Computed values

formula & system & method & remark & initial-state Zn 1s binding-energy shift (relative to its element's mean in the defect-free film) [eV] & initial-state Zn 1s binding-energy shift (relative to the same atom without the defect) [eV] \\
\hline
amorphous ternary oxide containing indium and zinc in a mole ratio of 1 to 5 & Zn atom (bonded to 4 O; 3.92 Å from the defect) at interstitial H (charge -1; as H on metal; nearest metals In at 1.8 Å, Zn at 1.8 Å, Zn at 2.8 Å, Zn at 2.9 Å and Zn at 3.0 Å) & r2SCAN & not checked against measurements; a learned potential made the glass; usually not the lowest form at this charge; without the cell's charged background, about 0.2 eV higher per unit of positive charge; with the core hole its sign may differ & 0.18 & -0.33 \\